Simulation summary

N12 predicts that Au2Ag (space group I41/amd) has an electronic DOS in a window of about ±0.4 eV centered on the Fermi energy of 0.300 states/eV per atom.

DFT-HSE06 predicts that C substituting for B in BaAg2BSe4 (space group I-42m) (1 in 4) has an electronic DOS in a window of about ±0.4 eV centered on the Fermi energy of 0.270 states/eV per atom.

rVV10 gives S replacing Se (S_Se) in Sb3 Se2 (space group R3̄m) (1 in 14) an electronic DOS in a window of about ±0.4 eV centered on the Fermi energy of 0.568 states/eV per atom.

DFT-PBEsol predicts that C1 Pt1 Sc3 (space group Imma) has an electronic DOS in a window of about ±0.4 eV centered on the Fermi energy of 0.868 states/eV per atom.

DFT-HSE06 gives Zr4AuN3 (space group P63/mmc) an electronic DOS in a window of about ±0.4 eV centered on the Fermi energy of 0.307 states/eV per atom.

DFT-PBEsol predicts that Ag2 Zr1 (space group I4/mmm) has an electronic DOS in a window of about ±0.4 eV centered on the Fermi energy of 0.527 states/eV per atom.

DFT-r2SCAN gives a neutral vacant Au site (Va_Au) in Au1 Pd1 Zr2 (space group P4/mmm) (32-atom cell) an electronic DOS in a window of about ±0.4 eV centered on the Fermi energy of 0.991 states/eV per atom.

WC gives ordered CdPtSi₀.₇₅Ge₀.₂₅ (space group Pm) an electronic DOS in a window of about ±0.4 eV centered on the Fermi energy of 0.321 states/eV per atom.

DFT-r2SCAN gives Gd replacing Y (Gd_Y) in La1 Ru2 Si2 Y1 (space group P4mm) (1 in 4) an electronic DOS in a window of about ±0.4 eV centered on the Fermi energy of 0.612 states/eV per atom, a spin polarization near the Fermi level of -1.04 %, a net spin magnetisation per cell of 7.944 μB and a maximum local spin moment of 6.894 μB.

DFT-HSE06 gives Cr replacing Al (Cr_Al) in Ti₅Al₂C₃ MAX phase (1 in 8) an electronic DOS in a window of about ±0.4 eV centered on the Fermi energy of 0.297 states/eV per atom, a spin polarization near the Fermi level of 2.19 %, a net spin magnetisation per cell of 3.588 μB and a maximum local spin moment of 3.957 μB.

r2SCAN-L predicts that a neutral vacant Au site (Va_Au) in Heusler ZrAu₂In (32-atom cell) has an electronic DOS in a window of about ±0.4 eV centered on the Fermi energy of 0.359 states/eV per atom.

optB86b-vdW predicts that Mg5 Sr1 Y4 (space group P4/mmm) has an electronic DOS in a window of about ±0.4 eV centered on the Fermi energy of 1.031 states/eV per atom.

BEEF-vdW predicts that Al1 Pd4 Pt27 (space group Pm3̄m) has an electronic DOS in a window of about ±0.4 eV centered on the Fermi energy of 1.407 states/eV per atom.

DFT-PBEsol predicts that As1 Mn2 V1 (space group Fm3̄m) has an electronic DOS in a window of about ±0.4 eV centered on the Fermi energy of 0.537 states/eV per atom.

DFT-r2SCAN predicts that a neutral Sn-on-Bi antisite (Sn_Bi) in Bi1 La6 Sn1 (space group P4/mmm) (32-atom cell) has an electronic DOS in a window of about ±0.4 eV centered on the Fermi energy of 1.183 states/eV per atom.

DFT-r2SCAN gives a neutral Cu-on-Zn antisite (Cu_Zn) in Cu1 Pd1 Zn2 (space group P4/mmm) (32-atom cell) an electronic DOS in a window of about ±0.4 eV centered on the Fermi energy of 0.320 states/eV per atom.